Calculated properties

* tetragonal CaN$_9$ [I422, no. 97]: r2SCAN meta-GGA calculated E$_g$ 0.00 eV
* rhombohedral Ge$_2$MoN$_4$ [R3m, no. 160]: HSE06 hybrid DFT calculated E$_g$ (direct) 2.05 eV, calculated band gap in the presence of spin-orbit coupling 1.28 eV
* trigonal Ca$_4$Zn$_2$Sb$_2$Te$_3$ [P$\bar{3}$m1, no. 164]: r²SCAN+rVV10 volumetric mass density 4.81 g/cm^3, cohesive energy E$_c$ 3.60 eV atom⁻¹
* monoclinic NaAgMgSiO$_4$ [Pc, no. 7]: r²SCAN+rVV10 bulk modulus 98 GPa
* orthorhombic Pb$_2$SbF$_7$ [Cmc2$_1$, no. 36]: r2SCAN meta-GGA E$_f$ -2.54 eV atom⁻¹
* cubic Cs$_2$HfW$_3$O$_{12}$ [P4$_3$32, no. 212]: r2SCAN meta-GGA volumetric mass density 6.96 g/cm^3, formation energy with respect to competing phases -12 meV per atom, cohesive energy E$_c$ 6.30 eV atom⁻¹
* As4O8 [C2/c]: r²SCAN+rVV10 E$_f$ -1.23 eV atom⁻¹ [lab value: As2O4 (phase not stated): formation enthalpy -734.8 kJ/mol (298 K)]
* B$_2$O$_3$-I: r2SCAN meta-GGA E$_f$ -2.54 eV atom⁻¹ [lab value: formation enthalpy -302 kcal/mol (α, hexagonal, 298 K)]
* cubic Na$_3$PoF [Pm$\bar{3}$m, no. 221], hydrogen at an interstitial site (H$_\text{i}$): r²SCAN+rVV10, against HSE06's band edges position of the defect's donor level below E$_{CBM}$ 1.28 eV, depth of the defect's deepest level from the nearer band edge 0.98 eV, H⁺ interstitial formation energy at the valence band edge 0.95 eV
* triclinic Au$_4$PaSb$_3$P$_8$F$_{48}$ [P$\bar{1}$, no. 2]: HSE06+D3 calculated band gap in the presence of spin-orbit coupling 4.89 eV, volumetric mass density 4.00 g/cm^3, formation energy with respect to competing phases 128 meV per atom
* W2As3 [C2/m]: r2SCAN meta-GGA E$_f$ -0.04 eV atom⁻¹
* V3(PO4)2 [Pmna]: r²SCAN+U E$_f$ -2.43 eV atom⁻¹
* monoclinic KCu$_6$O$_8$ [C2/m, no. 12]: r²SCAN+U+rVV10 net magnetization 0.00 μB per atom
* monoclinic Cs$_2$LuYSi$_2$S$_8$ [C2, no. 5]: r2SCAN meta-GGA volumetric mass density 3.49 g/cm^3, formation energy with respect to competing phases 45 meV per atom, cohesive energy E$_c$ 4.66 eV atom⁻¹
* KTi2N3 [Cmc2_1]: r2SCAN meta-GGA cell volume per atom 14.6 Å3/atom
* trigonal Ti$_5$Si$_2$N$_8$ [P$\bar{3}$m1, no. 164]: r2SCAN meta-GGA volumetric mass density 4.54 g/cm^3, formation energy with respect to competing phases 67 meV per atom, cohesive energy E$_c$ 6.38 eV atom⁻¹, DOS at E$_F$ 0.28 per eV per atom
* BaLa2MnO5 [I4/mcm], (102) surface: r2SCAN meta-GGA (remark: on (102), next to La and O) E$_{FS}$(H$_2$ dissociation, adjacent fragments, r²SCAN) 0.50 eV
* cubic Cu$_3$Ta$_4$O$_{12}$ [Im$\bar{3}$, no. 204]: r²SCAN, harmonic r2SCAN wavenumber of the lowest Γ-point optical phonon (negative when imaginary) 36 cm⁻¹, highest zone-centre mode frequency from r²SCAN, neglecting LO–TO splitting 842 cm⁻¹, r2SCAN frequency of the softest cell-doubling mode (imaginary shown as negative) 45 cm⁻¹, most negative vibrational frequency with the r2SCAN meta-GGA (0 if all frequencies are real) 0 cm⁻¹, maximum phonon wavenumber at the r2SCAN level 880 cm⁻¹, mode-averaged phonon frequency ω$_{avg}$ from the r2SCAN meta-GGA 328 cm⁻¹
* monoclinic Rb$_2$Ti$_6$O$_{13}$ [C2/m, no. 12]: r2SCAN meta-GGA E$_f$ -3.19 eV atom⁻¹
* monoclinic SbP$_4$ [P2/m, no. 10]: r²SCAN+rVV10 net magnetization 0.00 μB per atom
* orthorhombic LaReB$_4$ [Pbam, no. 55], (110) facet: r²SCAN+rVV10 surface energy 2.36 J m-2
* trigonal Sc$_9$B$_6$N$_4$H$_4$ [P3m1, no. 156]: r2SCAN meta-GGA cell volume per atom 10.2 Å3/atom
* monoclinic Al$_4$O$_3$N$_2$ [Cc, no. 9]: r2SCAN meta-GGA calculated E$_g$ (direct) 4.11 eV
* hexagonal Th$_2$Co$_3$Ga [P6$_3$/mmc, no. 194]: r2SCAN meta-GGA net magnetization 0.08 μB per atom
* orthorhombic CaSiN$_2$ [P2$_1$2$_1$2$_1$, no. 19]: DD-r²SCANH offset of the lowest direct gap above the band gap computed with DD-r²SCANH 0.00 eV
* V2CSb [R-3m], (0001) surface: r2SCAN meta-GGA (remark: on (0001), next to V) TS energy for H$_2$ bond scission calculated with the r2SCAN meta-GGA 0.02 eV
* hexagonal Ba$_2$AlTaO$_6$ [P6$_3$/mmc, no. 194]: r2SCAN meta-GGA E$_f$ -3.30 eV atom⁻¹
* tetragonal LuTa$_4$Re$_3$Os$_2$ [P4/mmm, no. 123]: r2SCAN meta-GGA modulus of rigidity (G) 139 GPa, Young's modulus E 354 GPa
* NaCaPt6Au2B2 [P6/mmm], (0001) surface: r2SCAN meta-GGA E$_{vac}$ − E$_F$ 4.18 eV
* trigonal Ga$_3$Si$_4$S$_3$ [P3m1, no. 156]: r²SCAN+rVV10 bulk modulus 45 GPa
* GdBi11Ge12Te36 [C2]: r²SCAN+rVV10 volumetric mass density 6.44 g/cm^3, formation energy with respect to competing phases 19 meV per atom, cohesive energy E$_c$ 3.08 eV atom⁻¹
* orthorhombic NaLiO [Pnma, no. 62], (011) facet: r2SCAN meta-GGA surface energy 0.63 J m-2